crystal, space group, measured, method, remark, formation enthalpy [eV/atom]
V4In2BO, P-3m1, -, GGA-PBEsol, -, -0.6
trigonal As1 Cu1 Rh1 Sb1, P3m1, -, PET-OMat-S (machine-learned potential), -, -0.2
MnHfO3, R-3, -, GGA-PBEsol, doubtful: it includes the strain energy of another functional's geometry, -2.5
Ga2SeS, P-3m1, -, vdW-DF, doubtful: it includes the strain energy of another functional's geometry, -0.7
trigonal Cl4 Mo1 N4 Ta4, P3m1, -, GGA-PBE, doubtful: it includes the strain energy of another functional's geometry, -0.4
monoclinic Ga3 N8 P1 Sc4, Pm, -, GGA-PBE, -, -0.9
Ti3P-type Nb₃Si, P4₂/n, -, r²SCAN, -, -0.5
orthorhombic Ni1 O9 Ru2 Sr3, Cmcm, -, PBE+U, -, -2.2
monoclinic Ir1 Pd1 Si4 Ti2, Pm, -, GGA-PBEsol, -, -0.6
trigonal Ge2 Sc2 Se5, P3̄m1, -, rev-vdW-DF2, -, -1.0
Hf5VC4, P-3m1, -, MACE-MPA-0 (machine-learned potential), -, -0.6
orthorhombic Mo1 N2 Ti1, Pmm2, -, rSCAN, -, -1.3
orthorhombic N4 Nb1 Ta1 V2, Pmm2, -, r²SCAN, doubtful: it includes the strain energy of another functional's geometry, -1.3
orthorhombic Al1 As4 B1 Ga2, Pmm2, -, r2SCAN+D3(BJ), -, 0.2
CaCd2, P6/mmm, -, SevenNet-l3i5 (machine-learned potential), -, -0.3
monoclinic La1 Lu1 O8 Ta2, C2, -, RPBE, doubtful: it includes the strain energy of another functional's geometry, -3.0
hexagonal Cr2 N3 V1, P6̄m2, -, SevenNet-0 (machine-learned potential), -, -0.7
tetragonal As1 In3 P2, I4̄m2, -, PET-OMAD-S (machine-learned potential), -, -0.2
tetragonal Si5 Sn1, I4̄m2, -, LAK, -, 0.1
rhombohedral Al5 As5 Ga2 P2, R3m, -, PET-MAD-S 1.6 (machine-learned potential), -, -0.6
rhombohedral Ba1 Hf1 O6 Sc2, R32, -, r2SCAN+rVV10, doubtful: it includes the strain energy of another functional's geometry, -3.6
orthorhombic Ge1 Hf1 Si1 Ti1, Pmmm, -, GGA-PBE, -, -0.4
orthorhombic Ca1 Cu3 Zn2, Cmmm, -, GGA-PBEsol, doubtful: it includes the strain energy of another functional's geometry, -0.2
orthorhombic Hf1 O6 Sn2 Zr1, Pmm2, -, rev-vdW-DF2, doubtful: it includes the strain energy of another functional's geometry, -2.7
rhombohedral Fe2 Ni1 Pt1, R3̄m, -, vdW-DF-cx, doubtful: it includes the strain energy of another functional's geometry, 0.0
hexagonal Ge1 Pt6 Si2, P6̄, -, GGA-PBE, doubtful: it includes the strain energy of another functional's geometry, -0.5
orthorhombic Ge3 Pd5 Ru1, Amm2, -, PET-OMat-S (machine-learned potential), -, -0.4
MgCdZn2O4, P4mm, -, rev-vdW-DF2, -, -1.4
orthorhombic Au1 Bi1 O6 Sn2, Pmm2, -, WC, doubtful: it includes the strain energy of another functional's geometry, -1.0
trigonal As4 V3 W1, P3̄m1, -, GGA-PBEsol, -, -0.4
trigonal C1 Hf1, P3m1, "C1 Hf1 (Fm-3m): formation enthalpy = -54.2 kcal/mol, or -1.18 eV/atom (298 K)", GGA-PBE, -, 0.0
orthorhombic Ag7 Ni1, Cmmm, -, WC, doubtful: it includes the strain energy of another functional's geometry, 0.1